DFT-PBE run on (100)-oriented MgZnO2 surface (Cmmm), 7.9 Å slab finished: work function Φ = 5.91 eV
DFT (LDA) run on BaSnPCl (R3m), sheet, 4 layers (remark: doubtful) finished: work function Φ = 3.76 eV
HSE06+D3(BJ) run on (010)-oriented B3AlP2As2 surface (Cm), 5.1 Å slab (remark: doubtful: the step to a band edge, which was taken from another method's bands, may not hold here) finished: work function Φ = 5.48 eV
DFT-PBE run on (010)-oriented VSn2 surface (Fddd), 9.5 Å slab finished: work function Φ = 4.02 eV
DFT (LDA) run on (010)-oriented MoFeAl6 surface (C2/m), 9.1 Å slab (remark: doubtful) finished: work function Φ = 4.56 eV
DFT-PBEsol run on (110)-oriented RhNiAl2 surface (P4/mmm), 4.1 Å slab finished: work function Φ = 4.84 eV
DFT-PBE run on (001)-oriented FeB-type TiSi surface (Pnma), 7.5 Å slab finished: work function Φ = 4.07 eV
DFT (r2SCAN) run on (010)-oriented MnFe3 surface (Cmmm), 6.0 Å slab (remark: doubtful) finished: work function Φ = 4.76 eV
DFT-PBEsol run on WMoTe2S2, ultrathin sheet finished: work function Φ = 4.85 eV
DFT (LDA) run on (100)-oriented TiAl surface (P4/nmm), 8.4 Å slab finished: work function Φ = 4.03 eV
DFT-PBE run on (11-20)-oriented α-Bi surface, 11.5 Å slab (remark: doubtful) finished: work function Φ = 4.23 eV; vs expt.: Bi (rhombohedral, R-3m): work function = 4.34 eV
DFT-PBEsol run on (001)-oriented HfTa2Si6 surface (C222), 13.3 Å slab finished: work function Φ = 4.25 eV
DFT (r2SCAN) run on (0001)-oriented hcp Pb surface, 8.7 Å slab finished: work function Φ = 4.10 eV; vs expt.: Pb (Fm-3m): work function = 4.14 eV (photoelectric)
DFT (r2SCAN) run on (100)-oriented HfNi2Si2 surface (I4/mmm), 9.3 Å slab finished: work function Φ = 4.71 eV
optB86b-vdW run on (100)-oriented TiNiGeV surface (Pmn21), 8.4 Å slab finished: work function Φ = 4.62 eV
vdW-DF-C09 run on (010)-oriented C54 TiSi2 surface, 10.2 Å slab finished: work function Φ = 4.55 eV; vs expt.: TiSi2 (Fddd): work function = 3.95 eV